When NaLiPb2F6 in R3 is calculated with r2SCAN, at 0 K, by one route, the spontaneous polarisation is 48.9 μC/cm².
When KHTeO3 in P1, #1 is calculated with r2SCAN+rVV10, at 0 K, by one route, the spontaneous polarisation is 45.3 μC/cm².
We ran vdW-DF-cx, at 0 K, by one route on TlNbOBr4 in C2, #5 and found that its spontaneous polarisation is 16.0 μC/cm².
We ran r2SCAN, at 0 K, by one route on NaMoO3F in P21/m, #11 and found that its spontaneous polarisation is 0.0 μC/cm².